Calculated properties

LaY4Al2 [R-3m] by HSE12s -> density of states within about 0.2 eV of the Fermi level 0.708 states/eV per atom
Cu2CdSiS4 [Pmn21], Zn substituting for Si, 1 in 4 by r2SCAN -> lattice constant a 7.615 Å, lattice constant b 6.481 Å, lattice constant c 6.269 Å, mean distance from the doped site to its 4 nearest neighbours 2.296 Å, change in volume per atom 1.190 %
monoclinic WTa₇C₄ [Pm], neutral point defect v_Ta (site 3 of 7), 24-atom supercell, referenced to the pure elements by rMS-RPBEl (remark: doubtful: it includes the strain energy of another functional's geometry) -> formation energy 5.30 eV
monoclinic Ni₂Pd₂Pt₅FeCoMn [Pm] by HSE06 -> net magnetic moment 1.14 μB per atom
monoclinic Na₅HF₄ [C2/m] by r2SCAN -> formation energy -2.45 eV per atom
tetragonal ordered AgFeRh₄Al₁.₅Ga₀.₅ [I4/mmm] by PBEsol -> bulk modulus 209 GPa
tetragonal MnBaP [P4/nmm] by MS1 -> net magnetic moment 0.56 μB per atom
tetragonal SnZn₄Au₃Ca₂ [P-4m2], neutral point defect v_Ca, 30-atom supercell, referenced to the pure elements by r2SCAN+rVV10 -> formation energy 3.25 eV
triclinic La₆As₂P₃Se [P-1], point defect Sn_As, substitution level 1/6 by HSE06 (remark: doubtful: it includes the strain energy of another functional's geometry) -> substitution energy 2.48 eV
orthorhombic Ni₂Y₅Te [Fmmm] by OFR2 -> density of states within about 0.4 eV of the Fermi level 0.968 states/eV per atom
triclinic Sc₅SbTe₅ [P-1] by r2SCAN -> lattice constant a 5.880 Å, lattice constant b 7.172 Å, lattice constant c 8.267 Å
inverse Heusler GaNiFe₂ (110), thickness t = 6.0 Å by r2SCAN -> density of states within about 0.2 eV of the Fermi level 0.729 states/eV per atom, largest spin moment on one atom 3.072 μB
rhombohedral Ni₅PdPt₂ [R3m], point defect Co_Ni (site 4 of 5), 20% Co-doped by PBEsol+DMFT -> largest lasting moment of a d shell in the paramagnet 1.638 μB, largest instantaneous moment of a d shell 1.928 μB
tetragonal Ga₂Nb₅Sb [I4/mcm] by r2SCAN -> density of states within about 0.4 eV of the Fermi level 0.325 states/eV per atom
orthorhombic Ni₂Ti [Fmmm] by r2SCAN -> volume 12.2 Å³ per atom
tetragonal Sc₂Ge [P4/nmm] by MACE-MPA-0 (machine-learned potential) -> elastic constant C44 42.14 GPa, Poisson's ratio (Hill average) 0.231, longitudinal speed of sound in a polycrystal 5.538 km/s, transverse speed of sound in a polycrystal 3.274 km/s, elastic Debye temperature 393.0 K
NiCuAl2 [Fm-3m] by HSE06 -> density of states within about 0.4 eV of the Fermi level 0.175 states/eV per atom
Rh, (0001) film, about 13 Å thick, with Ru for the outermost Rh by HSE06 -> work function 5.17 eV
orthorhombic Zn₆SSe₅ [Pmm2], neutral point defect Oᵢ, 24-site supercell by HSE06 -> computed widest gap near the Fermi level 2.381 eV, computed gap between filled and empty levels 2.381 eV
tetragonal Al₂CuIrRu₂ [P4/mmm], point defect In_Ru, substitution level 1/8 by SevenNet-0 (machine-learned potential) -> substitution energy -0.78 eV
La₃GeN, (100) film, approximately 10 Å thick, indexed in the unit cell of the ordered structure by PBEsol -> lattice constant a 5.011 Å, lattice constant b 6.978 Å, mean distance to the nearest neighbour 2.556 Å, height between the outermost atoms 9.524 Å
SnGe2 [Imma], (110) surface, 8.0 Å film, hydrogen-capped by HSE06 -> electron affinity 3.14 eV
La6SbBi5 [C2/m] by HSE06 -> density of states within about 0.4 eV of the Fermi level 0.109 states/eV per atom
orthorhombic ZnRhCa (110) [Pnma], thickness t = 11.1 Å by r2SCAN -> mean distance to the nearest neighbour 2.619 Å, distance between the film's outermost nuclei 10.69 Å, shortest distance between two atoms 2.388 Å
body-centered cubic gold, point defect Fe_Au, substitution level 1/32 by PET-OMat-S (machine-learned potential) -> substitution energy 0.73 eV
VTi₃, (110) film, about 11 Å thick, with zirconium in place of the outermost titanium by PBEsol (remark: doubtful: the average over energy may be far from the value at the Fermi level itself, and can even change the other way) -> density of states within about 0.2 eV of the Fermi level 1.383 states/eV per atom
tetragonal BiLaBa (100) [I4/mmm], thickness t = 9.9 Å by MS-PBEl -> work function 2.24 eV
monoclinic Co₇V₃ [C2/m] by PBEsol -> volume 10.6 Å³ per atom
NaLiZnO2 [C2/m], (100) surface, 15.8 Å film by LDA -> electron affinity 2.51 eV
monoclinic In₈AlAs₉ [Cm], small pair separation by r2SCAN -> interaction energy of the pair (negative for attraction) -0.003 eV
Hf7TiC6N2 [Cm], neutral N vacancy (site 1 of 2), 32-atom cell, from the pure elements by MACE-MPA-0 (machine-learned potential) -> formation energy 3.57 eV
monoclinic ordered Hf₀.₇₅Ti₀.₂₅N [C2/m], point defect O_N (site 1 of 5), substitution level 1/24 by HSE06 -> density of states within about 0.4 eV of the Fermi level 0.302 states/eV per atom